{"formula": "Ni₃Mn", "sg": "Pm3̄m", "case": "constrained to the Be₃Mn lattice", "lab value": "unstrained Ni3Mn (Cu3Au type, ordered, Pm-3m): ordered moment = 3.18 μB (for Mn, 298 K, neutron diffraction)", "xc": "GGA-PBEsol", "electronic density of states near the Fermi level (within about 0.2 eV) [states/eV per atom]": 0.976, "Fermi velocity averaged over the Fermi surface [10⁵ m/s]": 2.531, "spin polarization around the Fermi energy [%]": 45.35, "maximum local spin moment [μ_B]": 2.342}
{"formula": "tungsten mononitride (WN)", "sg": "P6₃mc", "xc": "rVV10", "electronic density of states near the Fermi level (within about 0.2 eV) [states/eV per atom]": 0.734}
{"formula": "delta2-molybdenum mononitride", "xc": "GGA-PBE", "electronic density of states near the Fermi level (within about 0.2 eV) [states/eV per atom]": 0.475, "Fermi velocity averaged over the Fermi surface [10⁵ m/s]": 6.848}
{"formula": "CaFe₂HfO₆", "sg": "R32", "xc": "r²SCAN", "electronic density of states near the Fermi level (within about 0.2 eV) [states/eV per atom]": 0.375, "spin polarization around the Fermi energy [%]": -29.47, "maximum local spin moment [μ_B]": 3.656}
{"formula": "TiNiSi₂", "sg": "P4/mmm", "case": "-2% equibiaxial strain in (001)", "xc": "GGA-PBE", "electronic density of states near the Fermi level (within about 0.2 eV) [states/eV per atom]": 0.507, "Fermi velocity averaged over the Fermi surface [10⁵ m/s]": 4.092, "energy relative to the unstrained structure [meV atom⁻¹]": 9.367, "mean biaxial stress (tension positive) [GPa]": -5.884}
{"formula": "trichromium silicide (Cr₃Si)", "sg": "Fm3̄m", "xc": "GGA-PBEsol", "electronic density of states near the Fermi level (within about 0.2 eV) [states/eV per atom]": 0.850, "Fermi velocity averaged over the Fermi surface [10⁵ m/s]": 2.945, "spin polarization around the Fermi energy [%]": -2.06, "maximum local spin moment [μ_B]": 0.631}
{"formula": "Pb₂RuTaO₆", "sg": "Pmm2", "xc": "AM05", "electronic density of states near the Fermi level (within about 0.2 eV) [states/eV per atom]": 0.338, "spin polarization around the Fermi energy [%]": -29.28, "maximum local spin moment [μ_B]": 0.650}
{"formula": "SrMg₃", "sg": "P6₃/mmc", "xc": "LAK", "electronic density of states near the Fermi level (within about 0.2 eV) [states/eV per atom]": 0.634}
{"formula": "HfZn₂Ge", "sg": "P4/mmm", "xc": "GGA-PBEsol", "electronic density of states near the Fermi level (within about 0.2 eV) [states/eV per atom]": 0.358, "Fermi velocity averaged over the Fermi surface [10⁵ m/s]": 7.284}
{"formula": "Sr₂TiNbO₆", "sg": "P4/mmm", "case": "constrained to the Sr₂ZrNbO₆ lattice", "xc": "SCAN", "electronic density of states near the Fermi level (within about 0.2 eV) [states/eV per atom]": 0.237}
{"formula": "Ti₂SiGe", "sg": "P2/m", "case": "[100] axis strained uniaxially by -2.4%", "xc": "GGA-PBE", "electronic density of states near the Fermi level (within about 0.2 eV) [states/eV per atom]": 0.569, "energy relative to the unstrained structure [meV atom⁻¹]": 3.654, "uniaxial stress (tension positive) [GPa]": -3.473}
{"formula": "SnPbSi2Ge4", "sg": "Fmm2", "case": "-4.5% biaxial strain in the (001) plane", "xc": "LDA", "electronic density of states near the Fermi level (within about 0.2 eV) [states/eV per atom]": 0.066, "energy relative to the unstrained structure [meV atom⁻¹]": 40.01, "mean biaxial stress (tension positive) [GPa]": -6.177}
{"formula": "Cu3Au-type TaIr₃", "xc": "r²SCAN", "electronic density of states near the Fermi level (within about 0.2 eV) [states/eV per atom]": 0.315, "Fermi velocity averaged over the Fermi surface [10⁵ m/s]": 6.537}
{"formula": "NbWS₄", "case": "atomically thin sheet", "xc": "WC", "electronic density of states near the Fermi level (within about 0.2 eV) [states/eV per atom]": 0.450}
{"formula": "NbAs", "sg": "P63/mmc", "xc": "GGA-PBE", "electronic density of states near the Fermi level (within about 0.2 eV) [states/eV per atom]": 0.420, "Fermi velocity averaged over the Fermi surface [10⁵ m/s]": 2.866, "polycrystalline shear modulus in the Voigt-Reuss-Hill approximation [GPa]": 90.36, "modulus of elasticity (Hill average) [GPa]": 226.8, "stiffness matrix element C11 [GPa]": 201.4, "stiffness matrix element C12 [GPa]": 99.20}
{"formula": "Li₃Cd", "sg": "Fm3̄m", "xc": "PBE+D3(BJ)", "electronic density of states near the Fermi level (within about 0.2 eV) [states/eV per atom]": 0.425, "Fermi velocity averaged over the Fermi surface [10⁵ m/s]": 8.045}
{"formula": "Li₃SeS₂", "sg": "P4/mmm", "xc": "GGA-PBE", "electronic density of states near the Fermi level (within about 0.2 eV) [states/eV per atom]": 0.311}
{"formula": "LuFeAl2O6", "sg": "P4/mmm", "case": "at 2.5 GPa", "xc": "SCAN", "electronic density of states near the Fermi level (within about 0.2 eV) [states/eV per atom]": 0.137, "spin polarization around the Fermi energy [%]": -95.04, "maximum local spin moment [μ_B]": 3.924}
{"formula": "LuGa3", "sg": "Pm-3m", "case": "+1.5% uniaxial strain along [111]", "xc": "BLYP", "electronic density of states near the Fermi level (within about 0.2 eV) [states/eV per atom]": 0.376, "Fermi velocity averaged over the Fermi surface [10⁵ m/s]": 7.864, "energy relative to the unstrained structure [meV atom⁻¹]": 1.353, "uniaxial stress (tension positive) [GPa]": 1.161}
{"formula": "Ta₂AsP", "sg": "Imm2", "case": "-1% equibiaxial strain in (001)", "xc": "r²SCAN", "electronic density of states near the Fermi level (within about 0.2 eV) [states/eV per atom]": 0.121, "energy relative to the unstrained structure [meV atom⁻¹]": 4.032, "mean biaxial stress (tension positive) [GPa]": -3.882}
{"formula": "cubic perovskite potassium bismuthate", "sg": "Pm3̄m", "xc": "LAK", "electronic density of states near the Fermi level (within about 0.2 eV) [states/eV per atom]": 0.330}
{"formula": "NiCuAl", "sg": "Imm2", "xc": "GGA-PBEsol", "electronic density of states near the Fermi level (within about 0.2 eV) [states/eV per atom]": 0.477, "Fermi velocity averaged over the Fermi surface [10⁵ m/s]": 6.167}
{"formula": "TiTaSi₂", "sg": "Immm", "case": "+1% equibiaxial strain in (010)", "xc": "GGA-PBE", "electronic density of states near the Fermi level (within about 0.2 eV) [states/eV per atom]": 0.505, "Fermi velocity averaged over the Fermi surface [10⁵ m/s]": 5.355, "energy relative to the unstrained structure [meV atom⁻¹]": 3.360, "mean biaxial stress (tension positive) [GPa]": 3.449}
{"formula": "monoclinic tantalum(IV) telluride", "sg": "C2/m", "case": "+0.8% equibiaxial strain in (001)", "xc": "LDA", "electronic density of states near the Fermi level (within about 0.2 eV) [states/eV per atom]": 0.384}
{"formula": "Ti2VTa2C5", "sg": "R-3m", "case": "+1.5% biaxial strain in the (0001) plane", "xc": "r²SCAN", "remark": "doubtful: the k-mesh, or the interpolation on it, may be too coarse", "electronic density of states near the Fermi level (within about 0.2 eV) [states/eV per atom]": 0.351}
{"formula": "AlMo", "sg": "Cmmm", "xc": "r²SCAN", "electronic density of states near the Fermi level (within about 0.2 eV) [states/eV per atom]": 0.404}
{"formula": "TiCo", "sg": "Pm3̄m", "case": "at a pressure of 4 GPa", "xc": "r²SCAN", "remark": "doubtful", "electronic density of states near the Fermi level (within about 0.2 eV) [states/eV per atom]": 0.624, "spin polarization around the Fermi energy [%]": 66.40, "maximum local spin moment [μ_B]": 1.331}
{"formula": "Ag₃Zn₃Sn₂", "sg": "Pmm2", "case": "constrained to the Ag₃Cd₃Sn₂ lattice", "xc": "GGA-PBEsol", "electronic density of states near the Fermi level (within about 0.2 eV) [states/eV per atom]": 0.346}
{"formula": "Ni3Ga", "sg": "Pm-3m", "xc": "GGA-PBEsol", "electronic density of states near the Fermi level (within about 0.2 eV) [states/eV per atom]": 0.966, "Fermi velocity averaged over the Fermi surface [10⁵ m/s]": 2.283, "spin polarization around the Fermi energy [%]": -36.31, "maximum local spin moment [μ_B]": 0.250}
{"formula": "SrAu₅", "sg": "P6/mmm", "case": "[0001] axis strained uniaxially by +0.75%", "xc": "PW91", "electronic density of states near the Fermi level (within about 0.2 eV) [states/eV per atom]": 0.334}
{"formula": "Cu6AlGa", "sg": "Pmm2", "case": "at 15 GPa", "xc": "PBE+D3", "electronic density of states near the Fermi level (within about 0.2 eV) [states/eV per atom]": 0.289}
{"formula": "AgAuSn8", "sg": "C222", "xc": "GGA-PBE", "electronic density of states near the Fermi level (within about 0.2 eV) [states/eV per atom]": 0.473}